Computed values

Crystal & Space group & Functional & Remark & E − E$_{fcc}$ [meV atom⁻¹] \\
\hline
hexagonal platinum & P6$_{3}$/mmc & HSE06 & doubtful: it includes the strain energy of another functional's geometry & 40.26 \\